Relaxed structures from a DFT study of Al on C's site next to interstitial C in C (Fd-3m)

They can include metastable forms, forms that only their symmetry keeps from distorting, and reference structures, such as a clean host or a free molecule. Many lattices were held, and may come from another functional. Learned potentials proposed many of the starting structures, and made any amorphous part.

A supercell with the defect (1 Al and 96 C atoms, charge -2, net moment 1 μB), relaxed in r2SCAN:
97
Lattice="-7.1196 3.5598 3.5598 -7.1196 -5.3397 1.7799 0 1.7799 8.8994" pbc="T T T"
C -3.985 -2.117 1.4
C -2.209 -0.419 1.352
C -4.871 -3.103 2.206
C -1.322 0.455 2.232
C -3.115 -1.275 2.273
C -4.909 0.458 2.258
C -7.529 -4.014 3.108
C -5.779 -2.227 3.11
C -7.58 -0.452 3.119
C -4.008 -0.424 3.146
C -5.799 1.315 3.136
C -2.217 1.328 3.123
C -10.229 -3.147 4.013
C -6.663 -3.115 4.002
C -8.487 -1.342 3.978
C -4.897 -1.344 4.013
C -6.675 0.442 4.007
C -3.127 0.448 4.023
C -4.895 2.201 4.01
C -8.413 2.277 4.016
C -11.134 -2.278 4.908
C -7.573 -2.205 4.887
C -2.255 -0.459 4.912
C -9.359 -0.41 4.873
C -5.799 -0.438 4.891
C -7.553 1.348 4.896
C -4.007 1.347 4.882
C -5.768 3.106 4.872
C -6.738 -1.268 5.732
C -8.454 -3.113 5.786
C -13.759 -1.33 5.768
C -10.248 -1.326 5.755
C -3.148 -1.347 5.804
C -1.37 0.42 5.784
C -8.463 0.471 5.784
C -4.898 0.496 5.756
C -6.675 2.241 5.781
C -3.11 2.228 5.757
C -7.592 -4.035 6.693
C -9.339 -2.212 6.653
C -11.114 -0.443 6.652
C -7.574 -0.418 6.659
C -3.982 -0.276 6.655
C -9.338 1.355 6.669
C -5.795 1.364 6.663
C -2.192 1.377 6.668
C -7.564 3.122 6.678
Al -5.581 -2.25 6.868
C -12.014 -1.361 7.524
C -10.208 0.448 7.537
C -3.061 0.544 7.549
C -8.444 -1.334 7.55
C -6.721 0.515 7.569
C -8.476 2.241 7.575
C -4.9 2.23 7.552
C -6.678 4.001 7.564
C -6.804 -3.266 7.695
C -4.826 -0.828 7.665
C -11.111 -2.254 8.415
C -12.879 -0.479 8.419
C -9.331 -0.464 8.436
C -11.103 1.296 8.429
C -5.801 3.093 8.447
C -7.569 -2.236 8.473
C -5.819 -0.248 8.493
C -7.601 1.359 8.458
C -3.993 1.385 8.467
C -11.882 0.281 9.207
C -10.198 -1.426 9.294
C -6.654 -1.314 9.325
C -8.47 0.436 9.348
C -8.438 -3.1 9.364
C -4.917 0.555 9.41
C -6.708 2.226 9.356
C -3.107 2.24 9.359
C -11.071 -0.598 10.129
C -9.317 -2.253 10.236
C -5.742 -2.233 10.188
C -7.553 -0.45 10.234
C -7.613 3.079 10.247
C -4.01 3.099 10.244
C -9.393 1.293 10.262
C -5.797 1.382 10.276
C -12.038 -1.402 11.107
C -8.42 -1.369 11.126
C -10.218 0.219 11.056
C -6.682 0.449 11.132
C -8.494 2.205 11.144
C -6.722 3.921 11.155
C -11.322 0.741 11.789
C -9.315 -0.515 11.994
C -9.284 3.211 12.033
C -7.537 4.904 12.021
C -13.002 -0.587 12.06
C -11.09 2.015 12.058
C -12.073 0.243 12.906
C -10.158 2.44 12.988

A supercell with the defect (1 Al and 96 C atoms, charge -2, net moment 1 μB), relaxed in HSE06:
97
Lattice="-7.1196 3.5598 3.5598 -7.1196 -5.3397 1.7799 0 1.7799 8.8994" pbc="T T T"
C -3.986 -2.117 1.4
C -2.21 -0.419 1.351
C -4.871 -3.103 2.206
C -1.321 0.455 2.232
C -3.114 -1.275 2.273
C -4.908 0.458 2.257
C -7.53 -4.015 3.108
C -5.779 -2.227 3.11
C -7.58 -0.452 3.12
C -4.008 -0.424 3.146
C -5.799 1.315 3.136
C -2.218 1.327 3.123
C -10.229 -3.147 4.013
C -6.664 -3.115 4.002
C -8.487 -1.342 3.978
C -4.897 -1.344 4.013
C -6.675 0.442 4.006
C -3.126 0.448 4.023
C -4.895 2.201 4.01
C -8.412 2.277 4.016
C -11.134 -2.278 4.909
C -7.575 -2.205 4.885
C -2.256 -0.458 4.912
C -9.359 -0.41 4.874
C -5.799 -0.437 4.89
C -7.553 1.348 4.896
C -4.007 1.347 4.882
C -5.768 3.105 4.872
C -6.742 -1.265 5.728
C -8.454 -3.114 5.785
C -13.759 -1.33 5.768
C -10.247 -1.326 5.755
C -3.148 -1.346 5.804
C -1.37 0.42 5.784
C -8.463 0.471 5.784
C -4.898 0.495 5.755
C -6.675 2.241 5.78
C -3.109 2.228 5.758
C -7.594 -4.036 6.692
C -9.339 -2.212 6.654
C -11.115 -0.443 6.652
C -7.575 -0.416 6.66
C -3.979 -0.277 6.653
C -9.338 1.355 6.669
C -5.795 1.363 6.663
C -2.192 1.378 6.668
C -7.565 3.121 6.678
Al -5.581 -2.25 6.867
C -12.014 -1.361 7.524
C -10.207 0.448 7.537
C -3.061 0.543 7.55
C -8.444 -1.334 7.55
C -6.721 0.515 7.568
C -8.476 2.241 7.575
C -4.899 2.229 7.553
C -6.678 4.001 7.563
C -6.807 -3.268 7.698
C -4.825 -0.826 7.666
C -11.112 -2.254 8.415
C -12.88 -0.481 8.418
C -9.331 -0.464 8.437
C -11.102 1.298 8.427
C -5.801 3.093 8.447
C -7.57 -2.234 8.474
C -5.821 -0.248 8.496
C -7.602 1.36 8.459
C -3.994 1.383 8.466
C -11.879 0.279 9.204
C -10.198 -1.427 9.294
C -6.653 -1.313 9.324
C -8.47 0.437 9.348
C -8.438 -3.1 9.365
C -4.916 0.554 9.409
C -6.707 2.227 9.356
C -3.108 2.239 9.359
C -11.071 -0.598 10.131
C -9.318 -2.253 10.237
C -5.742 -2.233 10.188
C -7.553 -0.45 10.234
C -7.613 3.079 10.247
C -4.01 3.099 10.244
C -9.393 1.293 10.262
C -5.798 1.382 10.276
C -12.037 -1.4 11.107
C -8.42 -1.369 11.126
C -10.215 0.218 11.054
C -6.681 0.449 11.132
C -8.494 2.205 11.144
C -6.722 3.92 11.155
C -11.321 0.739 11.79
C -9.315 -0.515 11.995
C -9.284 3.211 12.032
C -7.537 4.904 12.02
C -13.001 -0.588 12.06
C -11.089 2.015 12.059
C -12.075 0.243 12.909
C -10.155 2.44 12.991

A supercell with the defect (1 Al and 96 C atoms, charge -2, net moment 1 μB), relaxed in PBEsol:
97
Lattice="-7.1196 3.5598 3.5598 -7.1196 -5.3397 1.7799 0 1.7799 8.8994" pbc="T T T"
C -3.986 -2.117 1.401
C -2.209 -0.418 1.351
C -4.87 -3.102 2.205
C -1.321 0.455 2.232
C -3.114 -1.273 2.274
C -4.909 0.46 2.258
C -7.528 -4.015 3.108
C -5.779 -2.227 3.11
C -7.58 -0.452 3.12
C -4.008 -0.423 3.147
C -5.799 1.316 3.136
C -2.217 1.327 3.124
C -10.229 -3.147 4.013
C -6.663 -3.115 4.002
C -8.487 -1.342 3.979
C -4.897 -1.344 4.013
C -6.676 0.442 4.006
C -3.126 0.448 4.023
C -4.895 2.202 4.009
C -8.412 2.278 4.016
C -11.133 -2.276 4.907
C -7.574 -2.206 4.886
C -2.257 -0.459 4.912
C -9.357 -0.411 4.875
C -5.799 -0.438 4.89
C -7.553 1.348 4.896
C -4.006 1.346 4.882
C -5.768 3.105 4.871
C -6.745 -1.263 5.726
C -8.454 -3.114 5.785
C -13.758 -1.329 5.767
C -10.247 -1.325 5.754
C -3.149 -1.349 5.805
C -1.371 0.419 5.784
C -8.463 0.472 5.784
C -4.9 0.493 5.756
C -6.675 2.241 5.78
C -3.109 2.227 5.757
C -7.593 -4.036 6.691
C -9.339 -2.212 6.653
C -11.114 -0.443 6.652
C -7.574 -0.416 6.66
C -3.98 -0.282 6.654
C -9.338 1.356 6.668
C -5.795 1.362 6.663
C -2.192 1.378 6.667
C -7.565 3.121 6.678
Al -5.585 -2.247 6.862
C -12.014 -1.362 7.523
C -8.444 -1.334 7.55
C -10.207 0.448 7.536
C -6.724 0.516 7.568
C -3.061 0.542 7.55
C -8.477 2.242 7.575
C -4.9 2.229 7.552
C -6.678 4.001 7.563
C -6.809 -3.269 7.698
C -4.828 -0.825 7.675
C -11.112 -2.255 8.414
C -12.881 -0.481 8.418
C -9.331 -0.464 8.437
C -11.102 1.297 8.428
C -5.801 3.093 8.447
C -7.57 -2.233 8.472
C -5.826 -0.245 8.5
C -7.603 1.361 8.459
C -3.994 1.383 8.466
C -11.878 0.276 9.202
C -10.197 -1.428 9.293
C -6.655 -1.312 9.325
C -8.47 0.437 9.348
C -8.438 -3.101 9.364
C -4.917 0.556 9.411
C -6.708 2.227 9.356
C -3.108 2.24 9.36
C -11.072 -0.599 10.131
C -9.317 -2.254 10.237
C -5.74 -2.23 10.186
C -7.554 -0.45 10.235
C -7.614 3.079 10.247
C -4.01 3.1 10.245
C -9.392 1.292 10.263
C -5.798 1.384 10.278
C -12.037 -1.4 11.107
C -8.418 -1.37 11.126
C -10.208 0.217 11.053
C -6.682 0.449 11.133
C -8.495 2.204 11.144
C -6.723 3.92 11.155
C -11.314 0.739 11.787
C -9.311 -0.517 11.996
C -9.282 3.21 12.031
C -7.535 4.905 12.02
C -13.002 -0.587 12.057
C -11.089 2.016 12.066
C -12.078 0.246 12.905
C -10.15 2.439 12.994

A supercell with the defect (1 Al and 96 C atoms, charge -2, net moment 1 μB), relaxed in RPBE:
97
Lattice="-7.1196 3.5598 3.5598 -7.1196 -5.3397 1.7799 0 1.7799 8.8994" pbc="T T T"
C -3.986 -2.117 1.401
C -2.209 -0.419 1.352
C -4.871 -3.103 2.206
C -1.321 0.455 2.232
C -3.114 -1.274 2.274
C -4.909 0.459 2.258
C -7.529 -4.015 3.109
C -5.779 -2.227 3.11
C -7.581 -0.452 3.12
C -4.008 -0.424 3.147
C -5.799 1.316 3.136
C -2.217 1.328 3.124
C -10.229 -3.146 4.013
C -6.663 -3.115 4.003
C -8.486 -1.342 3.979
C -4.897 -1.344 4.013
C -6.676 0.442 4.007
C -3.126 0.448 4.023
C -4.895 2.202 4.01
C -8.412 2.278 4.017
C -11.132 -2.276 4.909
C -7.573 -2.206 4.886
C -2.256 -0.459 4.912
C -9.357 -0.411 4.875
C -5.799 -0.439 4.891
C -7.553 1.348 4.896
C -4.006 1.347 4.882
C -5.768 3.106 4.872
C -6.741 -1.266 5.729
C -8.453 -3.114 5.785
C -13.759 -1.329 5.768
C -10.247 -1.326 5.755
C -3.149 -1.348 5.805
C -1.37 0.419 5.783
C -8.462 0.471 5.784
C -4.9 0.494 5.755
C -6.675 2.241 5.78
C -3.109 2.227 5.757
C -7.593 -4.036 6.691
C -9.339 -2.212 6.653
C -11.114 -0.443 6.652
C -7.574 -0.417 6.66
C -3.979 -0.28 6.652
C -9.337 1.355 6.668
C -5.795 1.362 6.663
C -2.191 1.378 6.667
C -7.565 3.121 6.678
Al -5.583 -2.249 6.864
C -12.014 -1.361 7.524
C -10.207 0.448 7.536
C -8.443 -1.334 7.55
C -6.723 0.516 7.568
C -3.061 0.542 7.55
C -8.477 2.241 7.575
C -4.9 2.229 7.552
C -6.678 4.001 7.563
C -6.808 -3.267 7.696
C -4.828 -0.826 7.669
C -11.112 -2.255 8.414
C -12.881 -0.48 8.418
C -9.331 -0.464 8.437
C -11.103 1.298 8.428
C -5.801 3.093 8.447
C -7.569 -2.233 8.472
C -5.825 -0.247 8.498
C -7.603 1.36 8.459
C -3.993 1.383 8.466
C -11.88 0.279 9.203
C -10.197 -1.428 9.293
C -6.654 -1.313 9.325
C -8.47 0.437 9.348
C -8.437 -3.1 9.364
C -4.916 0.555 9.411
C -6.708 2.227 9.356
C -3.107 2.24 9.36
C -11.072 -0.598 10.131
C -9.317 -2.253 10.237
C -5.741 -2.231 10.187
C -7.553 -0.45 10.234
C -7.614 3.079 10.247
C -4.01 3.1 10.245
C -9.393 1.293 10.263
C -5.798 1.383 10.278
C -12.037 -1.399 11.107
C -8.419 -1.369 11.126
C -10.211 0.218 11.053
C -6.682 0.449 11.133
C -8.495 2.204 11.144
C -6.723 3.92 11.155
C -11.321 0.738 11.785
C -9.312 -0.515 11.996
C -9.283 3.21 12.031
C -7.536 4.905 12.02
C -13.002 -0.587 12.057
C -11.089 2.016 12.062
C -12.077 0.246 12.908
C -10.152 2.438 12.994
